Computed values

Mn substituting for Si at the coincidence interface of Si-terminated CoSi2(111) with Ta-terminated WC-type TaN(0001) (most stable site, one solute atom per 0.86 nm², matched at 7:12 surface cells, rotated by 10.9°, TaN strained by -2.2% and -2.2%) was studied in r2SCAN (remark: an idealized interface, with no sites tried inside the TaN), where its shortest Mn-Co distance from the solute equals 2.38 Å, its shortest Mn-Si distance from the solute equals 2.57 Å, its Bader charge of the Mn solute equals 0.70 e, its Hirshfeld magnetic moment of the Mn solute equals 3.39 μB and its Voronoi volume of the Mn solute equals 14.0 Å³. gaseous Sc(NH2)(NEtMe)2 (name: amidobis(ethylmethylamido)scandium) was studied in ωB97M-V//ωB97X-D3(BJ), where its N 2p share of the orbital emptied by vertical ionization equals 72 %, its H 1s share of the orbital emptied by vertical ionization equals 18 %, its Sc 3d share of the orbital emptied by vertical ionization equals 5 % and its root-mean-square radius of the orbital emptied by vertical ionization equals 1.6 Å. gaseous MnOBr2 (name: dibromooxomanganese) was studied in binary-encounter-Bethe (BEB) theory on G0W0 levels//ωB97X-D3(BJ) (remark: not checked against measurements), where its electron-impact ionization rate coefficient (Maxwellian electrons, kT = 2 eV) equals 2.9e-16 m³/s, its electron-impact ionization rate coefficient (Maxwellian electrons, kT = 3 eV) equals 2.6e-15 m³/s, its electron-impact ionization rate coefficient (Maxwellian electrons, kT = 5 eV) equals 1.8e-14 m³/s and its electron-impact ionization rate coefficient (Maxwellian electrons, kT = 10 eV) equals 9.1e-14 m³/s. Within RPBE//rev-vdW-DF2, the reaction O3* → O2* + O* on Rh(211) precovered with 7.5 O per nm² (1.07 nm² cell) (remark: an adsorbed state may be short-lived; the layer rearranges into a higher form than its reference, and a lower one may exist; no saddle, as the path falls straight to the products) is found to have an energy of the proposed path's top above the separately adsorbed products of 2.14 eV. Within RPBE//rev-vdW-DF2, the elementary step MoOBr* → MoBr* + O* on the O-precovered (8.9 per nm²) Si-terminated Mo₃Si(110) surface (1.35 nm² cell) (remark: the layer has a lower arrangement that the search missed; the layer rearranges into a higher form than its reference, and a lower one may exist) is found to have an energy of the transition state less that on the clean surface, both relative to the gas of 0.30 eV. Within PBEsol, a single Ti adatom at a B step (with a triangular microfacet) of Pt(111) (remark: the adatom is metastable, as it's lower once it enters or rearranges the surface) is found to have a distance to the nearest Pt atom (at the step's foot) of 2.44 Å, a Bader charge (at the step's foot) of 1.45 e and a magnitude of its Hirshfeld spin moment (at the step's foot) of 0.00 μB. Within PBEsol, Pd on Zn's site in wurtzite ZnO (P63mc) (charge +1, 3 unpaired electrons) is found to have a distance from Pd to O (the 4 nearest O) of 2.06 Å and a stretching force constant between Pd and O (the 4 nearest O) of 6.8 eV/Å². Within RPBE on rescaled rev-vdW-DF2 geometries, Ru(10-11) with one Ru atom 0.3 Å below the surface replaced by In (remark: the same calculation in rev-vdW-DF2 missed its lab check on pure metals) is found to have a substitution energy (In taken from gaseous InH3 minus 3/2 H2, Ru returned to solid Ru) of -2.69 eV and a segregation energy (from the like site 4.4 Å deep, negative if this site is favored) of -2.09 eV. Within r2SCAN+rVV10//rev-vdW-DF2, the reaction Zr(N(CH3)2)3(Cp)* + H* → Zr(N(CH3)2)3* + CpH* on Al-terminated D023-ZrAl3(110) (remark: the same calculation in rev-vdW-DF2 missed its lab check; a lower path, on which other bonds change too, may exist; a lower minimum lies just before the saddle) is found to have an activation barrier from the separately adsorbed reactants of 1.34 eV. An ordered monolayer of the sulfonic acid C6H6O3S (R-SO3H → RSO3* + H*, R = phenyl, H* on a surface anion) on bare tetragonal SrTiO3(001), TiO2-ended (4.95 molecules per nm², 3 per cell) was studied in optB88-vdW on rev-vdW-DF2 geometries (remark: this kind of calculation missed its lab check; such changes were mostly too negative), where its change in work function on coating (the step in the vacuum level, with no band bending) equals -0.91 eV. a rearranged form of fluorinated α-Al2O3(1-102), with terminal F and bridging F, after replacing 4.9 O per nm² by 2 F each (1.22 nm² cell) was studied in r2SCAN+rVV10 (remark: a rebuilt layer, which a real surface needn't reach; from a provisional projection), where its mean ICOHP of the intact back bonds to F, O before the modification (surface Al bonded to 1 F of the added atoms) equals -5.37 eV and its mean ICOHP of the intact back bonds to F, O after the modification (surface Al bonded to 1 F of the added atoms) equals -5.11 eV. Si dangling bond back-bonded to two Si and one O near the HfSiO₄/Si(001) interface (0.6 Å into the Si from interface 2, the lower (001) face of Si against HfSiO4, total charge 0, reaction: Si• + HF → Si-F + H) was studied in HISS (remark: one path at one site in one model; an end point may not be fully relaxed; not checked against measurements), where its reaction energy from separated reactants to separated products equals -0.16 eV. A vacant O site neighboring Al replacing La (Vac(O)–Al(La)) in hexagonal La₂O₃ (charge -2, spin 1, on the O site with 4 La at a mean 2.39 Å, about C1 symmetry, nucleus: La with 6 O at 2.35 to 2.84 Å, 3.83 Å from the atom with the most spin) was studied in DD-PBE0 on HSE06 geometries (remark: the ground state is unsure; probably depends on the cell's size), where its net spin on the atom (in its Voronoi cell) equals 0.136 electrons. Within rev-vdW-DF2 on r2SCAN+rVV10 geometries, the reaction Si-O + HCl → Si-Cl + H-O of one molecule with one Si-O bond in normal-density amorphous SiO₂ generated by bond switching (at one 1.62 Å bond picked as typical, with the attacked Si bonded to 4 O, and the leaving O to 2 Si at an angle of 127° to the bond) (remark: not checked against measurements; the glass is a bond-switching model) is found to have an energy of the molecule beside the bond before it reacts (relative to the free gas and the empty glass) of -0.26 eV. Within r2SCAN, borosilicate glass with 4 B per 15 Si and one extra Ni atom (charge +1, Fermi level at mid-gap, mean over cells' lowest sites) (remark: not checked against measurements; the glass is a bond-switching model) is found to have a solution energy (against bulk Ni) of 2.57 eV and a solution energy (against a free Ni atom) of -2.02 eV. Within r2SCAN, an O atom (bonded to 3 In; 3.77 Å from the defect) at an O vacancy holding one H (charge -1; as H on metal; the missing O was bonded to 3 In and 1 Ga; nearest metals In at 2.1 Å, In at 2.2 Å, Ga at 2.5 Å, In at 2.7 Å and In at 3.6 Å) in amorphous In-Ga mixed oxide with a molar In-to-Ga ratio of 3:1 (remark: such values missed their lab check; a learned potential made the glass; it may ionize in a larger cell; metals trap two of the electrons, and in HSE06 such forms are almost never as stable as charge +1) is found to have a quadrupole coupling C_Q of ¹⁷O of 4.03 MHz and a field-gradient asymmetry η of 0.79.